Computed values

hydrogen interstitial (H_i) in amorphous In-Zn oxide with In:Zn = 1:3, +1 charge state, Zn–OH–In hydroxyl, d(Zn–O) = 1.94 Å, d(In–O) = 2.07 Å, d(H···O) = 1.65 Å to the next O by r²SCAN (remark: a learned potential made the glass; this method's wavenumbers just missed their lab check) => harmonic O-H stretch wavenumber 2983 cm-1, O-H bond length 1.001 Å, Bader charge of H 0.62 e
zinc-blende GaP (space group F-43m), Pt on Ga's site by HSE => emission width at 300 K (electron capture at charge 0) 0.22 eV